Simulation summary

Compound, System, Method, Remark, Result
a-SiO2 (4.1 OH/nm²), "full inhibitor layer of methoxytrimethylsilane (bound by SiMe3(OMe) + H* → SiC3H9* + CH4O), 1.45 nm² supercell, coverage of 2.8 molecules/nm²", rev-vdW-DF2//r²SCAN+rVV10, r2SCAN+rVV10 missed its lab check on layers' densities and losses; one patch of a glass that a learned potential made; the slab has a lower form; this layer may not form, mean energy of reaction per molecule -0.28 eV; reaction energy for re-adsorption of the most weakly bound molecule -0.02 eV
monoclinic hafnium dioxide, "fluorine at the oxygen position, charge 0, spin 1/2, on the O site with 3 Hf at a mean 2.08 Å, about C1 symmetry, nucleus: Hf with 6 O at 2.07 to 2.27 Å and 1 F at 2.21 Å, with the most spin", r²SCAN on HSE06 geometries, "hardly checked against measurements for such a metal; the orbital term is left out, and may be large; the isotropic part lacks core polarization", ¹⁷⁷Hf Fermi contact hyperfine interaction -13.9 MHz; axial hyperfine constant b of hafnium-177 with A∥ = a + 2b 5.43 MHz
amorphous InGaZnO4 (cooled at 270 K/ps), "O atom (bonded to 1 In, 1 Ga and 1 Zn; 3.12 Å from the defect) at interstitial H (charge +1; as a hydroxyl; nearest metals Ga at 2.4 Å, Zn at 2.4 Å, Zn at 2.6 Å, Zn at 2.9 Å and Zn at 3.2 Å)", LAK on r²SCAN geometries, such values missed their lab check; a learned potential made the glass, NQCC C_Q for ¹⁷O -4.96 MHz
bare Ru(0001) surface, "band of the skeletal bend at C bonded to two C and N (mixed with the skeletal bend at CH bonded to two C and Ru; the highest in wavenumber of 3 such; one mode per cell) at the reacting site after the step aniline → NHPh* + H* (aniline dissociates at a bond to H), supercell cross-section 1.0 nm²", PBEsol, such values missed their lab check in r2SCAN+rVV10; the product may have lower forms, harmonic frequency 654 cm⁻¹